Task: estimate the r2SCAN+rVV10 result for antipolar Pbca-HfO₂ with 6.25% of the host cations replaced by scandium and 1.56% of the oxygen sites left vacant to compensate (clamped to the polar phase's (001) plane at -1% biaxial strain, in its own lowest orientation, one quasi-random Hf30Sc2O63 cell) (remark: not checked against measurements).
Answer: ΔE vs. polar Pca21 film -21.0 meV per formula unit